Computed values

r2SCAN+D3(BJ)-ATM predicts that AuK3S2 (R-3c) has a direction-averaged optical dielectric constant of 3.323, a mean long-wavelength refractive index of 1.823 and a linear birefringence (e-ray index minus o-ray index) of 0.316.
PBEsol gives monoclinic TaBiBa2O6 a direction-averaged optical dielectric constant of 5.680 and a mean long-wavelength refractive index of 2.383.
PBEsol gives K4Rb2Au4BrCl (I-4m2) (remark: doubtful) a direction-averaged optical dielectric constant of 5.163 and a mean long-wavelength refractive index of 2.272.
AM05 predicts that WHfAg2O6 (R-3) has a direction-averaged optical dielectric constant of 7.266, a mean long-wavelength refractive index of 2.696 and a linear birefringence (e-ray index minus o-ray index) of -0.001.
r2SCAN+D3(BJ)-ATM predicts that TaScN2O (Pmc2_1) (on the lattice of YTaN2O) has a direction-averaged optical dielectric constant of 7.879 and a mean long-wavelength refractive index of 2.807.
EV93 gives thortveitite (Sc2Si2O7) (C2/m) a direction-averaged optical dielectric constant of 3.448 and a mean long-wavelength refractive index of 1.857. Experimentally, it has a refractive index of 1.756 (thortveitite, single crystal, at 589 nm, least principal value).
PBEsol gives YTlSnI6 (P312) (on the lattice of YTlGeI6) a direction-averaged optical dielectric constant of 5.802 and a mean long-wavelength refractive index of 2.409.
r2SCAN+D3(BJ) predicts that alpha-rubidium azide has a direction-averaged optical dielectric constant of 2.493, a mean long-wavelength refractive index of 1.579 and a linear birefringence (e-ray index minus o-ray index) of -0.200.
r2SCAN predicts that SnPbSr2O6 (P2_1/c) has a direction-averaged optical dielectric constant of 4.802 and a mean long-wavelength refractive index of 2.191.
PBEsol gives BeZnSe2 (I-42d) a direction-averaged optical dielectric constant of 6.725, a mean long-wavelength refractive index of 2.593 and a linear birefringence (e-ray index minus o-ray index) of -0.037.
r2SCAN gives Cs2SiAsP (Ima2) a direction-averaged optical dielectric constant of 5.288 and a mean long-wavelength refractive index of 2.300.
r2SCAN+D3(BJ) predicts that YLa3S6 (P3m1) (-1.5% biaxial strain in the (11-20) plane) has a direction-averaged optical dielectric constant of 6.328 and a mean long-wavelength refractive index of 2.516.